When titanium diffusing interstitially in ZnTe (zinc-blende, singly positive, unpaired electrons: 3) is calculated with HSE06 (remark: this method missed its lab check), the barrier to long-range migration in 3D is 1.48 eV.

When the (100) surface of YNiGa (Pnma) (ending in Y over Y) is calculated with r2SCAN, the E_vac − E_F is 3.1 eV.

When the Sn_In defect in InAlN2 (Pna21) (in equilibrium with the competing phases the host would decompose into) is calculated with r2SCAN with HSE06 band edges, the defect formation energy with E_F halfway between the VBM and CBM is -0.43 eV.

We ran r2SCAN+rVV10 on AsP (P3m1) and found that its energy per unit area required to peel a layer from the bulk is 16.2 meV/Å², its E_exf per atom is 83 meV per atom, its vacuum level difference between the two sides of the monolayer is 0.47 eV and its layer thickness between outermost atomic planes is 1.30 Å.

We ran HSE06 on the (010) surface of Cs2Fe(SO4)2·6H2O (P21/c) (ending in O over OH, from the bulk band edges) and found that its electron affinity (EA) is 1.0 eV.

When the Zr(C2O4)(OH)2(10-1) surface (C2/c) (outermost layer O, subsurface H, from the bulk band edges) is calculated with r2SCAN, the valence band maximum below the vacuum level is 7.2 eV.

We ran r2SCAN on a disordered solid solution of GdGa0.625Sc0.375O3 (Pnma) and found that its ΔE_f is -3.3 eV/atom.

We ran r2SCAN on the LaInWO6(10-12) surface (P-31c) (outermost layer O, subsurface 2 O, from the bulk band edges) and found that its electron affinity (EA) is 4.0 eV.

We ran r2SCAN+rVV10 on the Sr2In3Bi3(010) surface (Pmmm) (outermost layer Sr2Bi2, subsurface In3Bi) and found that its E_vac − E_F is 3.2 eV.

When the N_Ga defect in β-GaN is calculated with r2SCAN with HSE06 band edges, the no-phonon line energy for electron trapping by the defect in charge state +1 is 1.51 eV, the E_rel (e⁻ capture at q = +1) is 0.97 eV, the avg. phonon energy (e⁻ capture at q = +1) is 44 meV, the S (Huang–Rhys, lower bound) for e⁻ capture at q = +1 is 22.1 and the classical CC-diagram barrier to nonradiative electron trapping by a defect of charge +1 is 0.07 eV.

When N on O's site in moganite (SiO2) (C2/c) (site 8f at 0.21 0.43 0.69) is calculated with r2SCAN with HSE06 band edges, the trap level E_t − E_v (1+/0) is 1.35 eV, the trap depth E_c − E_t (1+/0) is 6.42 eV, the trap level E_t − E_v (0/1-) is 3.72 eV and the trap depth E_c − E_t (0/1-) is 4.05 eV.

We ran r2SCAN+U on the NiCO3(10-14) surface (R-3c) (outermost layer O, subsurface NiCO, from the bulk band edges) and found that its valence band maximum below the vacuum level is 7.5 eV.